First-principles data

At the HSE06 on r2SCAN geometries level, a PKA on the W sublattice of WS2 (2H phase, S coordination 6, 150 atoms, 0 K, r2SCAN+rVV10 a and c, recoil ~3° from the direction opposite one bond, 42° from the nearest bond, polar angle 47° from c, impact parameter 1.3 Å relative to the S atom 3.8 Å ahead, one trajectory, recoil energy 20.6 eV) (remark: not checked against measurements) shows a stored defect energy after relaxation of 10.26 eV.

At the r2SCAN+rVV10 on rescaled r2SCAN geometries level, P bound to the O vacancy in IrO2 (space group P42/mnm) (remark: not checked against measurements) shows a log10 of the vacancy concentration per host atom required to trap 50% of the P at 100 °C of -35.6, a log10 of the vacancy concentration per host atom required to trap 50% of the P at 400 °C of -19.8 and a log10 of the vacancy concentration per host atom required to trap 50% of the P at 800 °C of -12.5.

At the HSE06 ΔSCF on r2SCAN+rVV10 geometries level, a surface O atom (bonded to H and Si, and to Y of the adsorbate; donating an H bond to O; 0.1 Å below the adsorbate-free surface's top heavy atom) beside the adsorbed product of the step O-H* + Y(MeCp)3 → O-Y(MeCp)2* + MeCpH on α-cristobalite SiO2(101) with 4.9 single silanols per nm² (coverage 0.61 per nm²) (remark: its lab check passed, but had no case like this; the product may have lower forms) shows an O 1s binding energy (referenced to the vacuum level of the adsorbate-free surface, calibrated to one measured line) of 539.07 eV and an O 1s relative binding energy (substrate line set to zero) of 1.12 eV.

At the PBEsol on HSE06 geometries level, the Al–F complex (Al_Hf–F_O) in o-HfO2 (space group Pca21) (charge +1, spin 1/2, on the O site with 3 Hf at a mean 2.10 Å, about C1 symmetry, nucleus: Al with 5 O at 1.88 to 1.98 Å, part of the defect, 1.89 Å from the atom with the most spin) (remark: a lower, rearranged state exists; the electron may be partly the host's own) shows a ²⁷Al quadrupolar coupling constant of 10.9 MHz and a net unpaired spin inside the atomic Voronoi polyhedron of -0.008 electrons.

At the PBE0-D3(BJ)//ωB97X-D3(BJ) level, the product complex of the gas-phase silylation SnCl2 + SiHCl3 → Sn(SiCl3)Cl + HCl (singlet) (remark: not checked against measurements) shows an enthalpy relative to the separated reactants at 298 K of 73.2 kJ/mol.

According to PBEsol on r2SCAN+rVV10 geometries, a short-circuited ZrB2(0001)/Hf0.5Zr0.5O2(001)/ZrB2(0001) capacitor with a polar Pca2_1 film and Zr-terminated electrodes (8 cation planes thick, ordered alloy, AlB2-type ZrB2 strained to fit the film, abrupt single-domain model, polarization counted from cubic fluorite, polarized from bottom to top, with one O moved from the film's outermost layer into the electrode at the bottom interface, one per 79 Å², neutral cell) (remark: the same calculation in r2SCAN+rVV10 missed its lab check; the film became distorted at an interface) has an O transfer energy from the film into the electrode of 7.62 eV.

According to r2SCAN+rVV10 with HSE06 band edges, substitutional Si on the Cd site (Si_Cd) in zinc-blende CdTe (remark: a charge may not be stable; such peaks were too low in GaN) has an emission maximum assuming radiative hole capture by a center of charge +1 of 0.47 eV.

According to rev-vdW-DF2, an ordered monolayer of the carboxylic acid C11H5F17O2 (R-COOH → RCOO* + H*, R = 1H,1H,2H,2H-perfluorodecyl, H* on a surface anion) on bare tetragonal SrTiO3(001), SrO-ended (3.3 molecules per nm², 1 per cell) has a tail gauche bond count of 0 per cell, a mean count of surface attachment bonds of 4 per molecule and an average distance from the adsorbate's O to the surface Sr atoms it is bonded to of 2.68 Å.

According to HSE06, the C–Ca complex (C_Al–Ca_Al) in alpha-Al2O3 (space group R-3c) (charge +1, spin 1/2, about C1 symmetry, nucleus: Al with 6 O at 1.83 to 1.97 Å, 1.83 Å from the atom with the most spin) (remark: a lower, rearranged state exists; the isotropic part lacks core polarization) has an a_iso(²⁷Al) of -26.4 MHz and a ²⁷Al dipolar hyperfine coupling b (A_∥ = a_iso + 2b) of 0.90 MHz.

At the HSE06 level, interstitial H near the interfaces of the Hf0.5Zr0.5O2/SiO2 stack on Si(001) (d = 2.1 Å into a-SiO2 from the first SiO2/Hf0.5Zr0.5O2 interface (interface 2), 1×O in the +1 state, 1×Hf in the -1 state) (remark: one site in one model; shallow levels aren't counted) shows a stable charge state at the Si VBM of 1 e and a charge state of lowest formation energy at the Si conduction band minimum of -1 e.

At the ωB97M-V/SMD//B3LYP-D4 level, the Si-O bond-breaking step in wet etching of low-k SiCOH (modeled by the Si(CH3)(OH)2-OSiH3 cluster) by aqueous HF2⁻ (4 additional explicit H₂O, etchant at 1 mol L⁻¹, alternative pathway (associative) rather than the lowest found) (remark: this method missed its lab check) shows an effective activation Gibbs energy at 25 °C (maximum rise above the lowest preceding minimum, reactants included) of 59.3 kJ/mol.

At the DD-r2SCAN + one-dimensional multiphonon theory with HSE06 coupling level, the As–vacancy pair (As_C–V_C) in diamond (C) (spin magnetic moments of 2 and 1 μB in charge states +1 and 0, respectively) (remark: the carrier changes its orbital on the way; other routes probably dominate; such values missed their lab check badly, and real capture can be far faster) shows a hole capture cross section by direct multiphonon emission at 300 K for the defect in charge state 0 of 1.1e-17 cm².

At the r2SCAN with HSE06 band edges level, substitutional Pd on the In site (Pd_In) in InAl3As4 (space group P-43m) (ordered alloy, under the most favorable growth conditions for the defect, Δμ_Pd = -0.75 eV and Δμ_In = -0.64 eV relative to the elemental phases) (remark: an unsure finite-size correction; not checked against measurements) shows a formation energy (charge -3, Fermi level at VBM) of 6.97 eV.

At the r2SCAN+rVV10 level, a short-circuited MIM structure (insulator: wurtzite ZnO(0001), electrodes: WSi2(110)) (8 cation planes thick, tetragonal WSi2 strained to fit the film, abrupt single-domain model, at the interface that the polarization points away from) (remark: not checked against measurements; the electrode is strained by up to 5.8%) shows a distance between the film's outermost cation plane and the first electrode plane of 2.90 Å, an electrode rumpling (first atomic layer) of 0.92 Å, a net Bader charge on the half of the electrode adjacent to the interface of 4.47 e/nm², an average net charge on the film's outermost oxygen atoms from Bader analysis of -1.32 e and a greatest out-of-plane protrusion of the film's O atoms past its interfacial cation layer of 0.80 Å.

At the r2SCAN+rVV10 level, the etch step (*Si)2SiCl2 + Cl(g) → (*Si)SiCl3 + *Si• (Cl• breaking the Si-Si back bond; once the site has reacted with 1 Cl2) on Si(111), with one Cl on each top Si atom (1.15 nm² cell) (remark: an adsorbed atom starts beneath the surface; includes the strain of a crowded layer) shows a r(Si-Cl) at the TS, bond formed of 2.77 Å, a r‡(Si-Si), bond cleaved in the reaction of 2.52 Å and a lower bound on the imaginary frequency of the first-order saddle point of 210 cm-1.

At the harmonic transition-state theory on optB88-vdW//rev-vdW-DF2 level, the loss of one O atom from adsorbed CHCCCHCO to the Ir(100) surface, leaving CHCCCHC* and O* (remark: the same calculation in rev-vdW-DF2 missed its lab check on barriers) shows a log10 of the rate constant of the forward reaction in s⁻¹ at 200 °C of 2.0, a log10 of the rate constant of the forward reaction in s⁻¹ at 300 °C of 3.8, a log10 of the rate constant of the forward reaction in s⁻¹ at 400 °C of 5.0 and a lg(k_rev/s⁻¹) at 300 °C, site-normalised, unit coverages of 7.2.